DFT results

## ordered In0.5Al0.5P (No. 115), Mo_i
DD-RSH-CAM results
remark: a lower state may be missing; this method missed its lab check on levels
zero-phonon line (ZPL) for hole capture at q = 0: 1.31 eV
lattice reorganization energy λ (h⁺ capture, initial q = 0): 0.19 eV
average vibrational quantum for hole capture by a center of charge 0: 32 meV
S (Huang–Rhys, lower bound) for h⁺ capture at q = 0: 5.9
ΔEb (classical, nonradiative hole capture, q = 0): 1.68 eV
emission peak energy for radiative hole capture in charge state 0: 1.12 eV

## YAG (Y3Al5O12) (No. 230), Li_Y
r²SCAN with HSE06 band edges + a polaron self-interaction correction results
zero-phonon energy for electron capture at a centre of charge -1: 4.02 eV
relaxation energy E_rel (electron capture, initial charge -1): 1.28 eV
mean phonon energy Eph for capture of an electron by the -1 charge state: 67 meV
Huang–Rhys factor (lower bound) for electron capture in the -1 charge state: 19.0
classical nonradiative multiphonon (NMP) barrier for electron capture in charge state -1: 1.47 eV
emission bandwidth at 300 K for electron capture by a center of charge -1: 0.74 eV

## ordered AlSb0.75As0.25 (No. 215), H_As, chemically ordered alloy
r²SCAN+rVV10 with HSE06 band edges results
zero-phonon line (ZPL) for hole capture at q = +1: 0.73 eV
lattice reorganization energy λ (h⁺ capture, initial q = +1): 0.56 eV
average vibrational quantum for hole capture by a center of charge +1: 44 meV
ΔEb (classical, nonradiative hole capture, q = +1): 0.01 eV

## gallium phosphide GaP, Pb_Ga
DD-RSH-CAM results
remark: a charge may not be stable; this method missed its lab check on levels
zero-phonon line (ZPL) for hole capture at q = 0: 1.77 eV
lattice reorganization energy λ (h⁺ capture, initial q = 0): 0.23 eV
average vibrational quantum for hole capture by a center of charge 0: 38 meV
S (Huang–Rhys, lower bound) for h⁺ capture at q = 0: 6.0
ΔEb (classical, nonradiative hole capture, q = 0): 2.61 eV
emission peak energy for radiative hole capture in charge state 0: 1.54 eV

## zinc-blende InSb (F-43m), Sr on In's site
hybrid DFT (HSE06) results
remark: an unsure finite-size correction; this method missed its lab check on levels
zero-phonon energy for electron capture at a centre of charge 0: 0.20 eV
relaxation energy E_rel (electron capture, initial charge 0): 0.40 eV

## Al7BN8 (No. 8), C_i, chemically ordered alloy
DD-RSH-CAM results
remark: a lower state may be missing; this method missed its lab check on levels
zero-phonon line (ZPL) for hole capture at q = +1: 3.05 eV
lattice reorganization energy λ (h⁺ capture, initial q = +1): 1.12 eV
average vibrational quantum for hole capture by a center of charge +1: 139 meV
S (Huang–Rhys, lower bound) for h⁺ capture at q = +1: 8.1
ΔEb (classical, nonradiative hole capture, q = +1): 0.83 eV
emission peak energy for radiative hole capture in charge state +1: 1.93 eV

## zincblende BN, Mn_B
DD-RSH-CAM results
remark: this method missed its lab check on levels
zero-phonon energy for electron capture at a centre of charge 0: 3.52 eV
relaxation energy E_rel (electron capture, initial charge 0): 0.59 eV
mean phonon energy Eph for capture of an electron by the 0 charge state: 134 meV
Huang–Rhys factor (lower bound) for electron capture in the 0 charge state: 4.4
classical nonradiative multiphonon (NMP) barrier for electron capture in charge state 0: 3.60 eV
PL peak position for radiative electron capture by the 0 charge state: 2.93 eV

## ordered AlSb0.125As0.875 (No. 216), Hf_Al, ordered-alloy host, Wyckoff position 16e, coordinated by 4 As atoms (mean bond length 2.48 Å)
DD-RSH-CAM results
remark: this method missed its lab check on levels
zero-phonon line (ZPL) for hole capture at q = 0: 1.45 eV
lattice reorganization energy λ (h⁺ capture, initial q = 0): 0.10 eV
emission peak energy for radiative hole capture in charge state 0: 1.35 eV
spectral width of the emission at T = 300 K (h⁺ capture, initial q = 0): 0.17 eV

## ordered Hf0.5Zr0.5O2 (No. 65), Cu_Hf
hybrid DFT (HSE06) results
remark: this method missed its lab check on levels
zero-phonon line (ZPL) for hole capture at q = -3: 3.77 eV
lattice reorganization energy λ (h⁺ capture, initial q = -3): 1.08 eV
average vibrational quantum for hole capture by a center of charge -3: 70 meV
S (Huang–Rhys, lower bound) for h⁺ capture at q = -3: 15.4
ΔEb (classical, nonradiative hole capture, q = -3): 1.69 eV
emission peak energy for radiative hole capture in charge state -3: 2.70 eV

## ordered Mg0.5Zn0.5Se (No. 115), Si_i, chemically ordered alloy
hybrid DFT (HSE06) results
remark: a lower state may be missing; a charge may not be stable; this method missed its lab check on levels
zero-phonon line (ZPL) for hole capture at q = +1: 1.59 eV
lattice reorganization energy λ (h⁺ capture, initial q = +1): 1.18 eV
average vibrational quantum for hole capture by a center of charge +1: 18 meV
S (Huang–Rhys, lower bound) for h⁺ capture at q = +1: 65.4
ΔEb (classical, nonradiative hole capture, q = +1): 0.03 eV

## zinc-blende GaSb (F-43m), Sr on Ga's site
r²SCAN+rVV10 with HSE06 band edges results
remark: an unsure finite-size correction; a charge may not be stable; this method missed its lab check on levels
zero-phonon energy for electron capture at a centre of charge 0: 0.66 eV

## ZrSiO4 (No. 141), Rh_Zr
hybrid DFT (HSE06) results
zero-phonon energy for electron capture at a centre of charge 0: 4.77 eV
relaxation energy E_rel (electron capture, initial charge 0): 0.87 eV
mean phonon energy Eph for capture of an electron by the 0 charge state: 97 meV
Huang–Rhys factor (lower bound) for electron capture in the 0 charge state: 9.0
classical nonradiative multiphonon (NMP) barrier for electron capture in charge state 0: 4.37 eV
PL peak position for radiative electron capture by the 0 charge state: 3.90 eV